Calculated properties

r2SCAN run on GaAlN2 (P3m1), (11-20) surface finished: surface energy = 2.2 J/m²
DD-RSH-CAM run on zinc-blende BeS (F-43m) finished: theoretical band gap = 4.7 eV [expt.: band gap 5.5 eV]
r2SCAN run on Pt7Ni5 (No. 12), point defect C_{i} finished: binding energy of one added C atom = -1.25 eV, volume that one added C atom takes up = 6.2 Å³, change of the cell's net moment with one C atom added = -2.97 μB
r2SCAN run on Zr3Si2 (P4/mbm) finished: theoretical band gap = 0.0 eV
r2SCAN run on Pd2ThBaP2(0001) slab (No. 194) finished: adsorption energy of whole H2S in r2SCAN = -0.74 eV
r2SCAN run on Be2AuRh(111) slab (No. 225) finished: work function = 5.0 eV
r2SCAN run on Zn12Ba(110) slab (No. 139) (remark: on the BaZn2 side of (110), with the saddle 0.06 eV below the gas) finished: barrier to splitting gaseous H2O in r2SCAN = 0.00 eV
the study of adsorption in HSE06 (starting from r²SCAN's structures) run on ZnHf3N(130) slab (No. 63) finished: adsorption energy of H by HSE06 = -1.28 eV
r²SCAN+rVV10 run on SnAg2Te3 (No. 44), neutral point defect V_{Te}, Te-rich finished: defect formation energy = 1.2 eV
r2SCAN run on GaNbSi(100) slab (No. 43) finished: surface energy = 2.0 J/m²
PBEsol run on AlFe4Si3 (No. 123) finished: shear modulus = 153 GPa, Young's modulus = 381 GPa
r2SCAN run on LuPt (Pnma), (210) surface finished: surface energy = 1.2 J/m²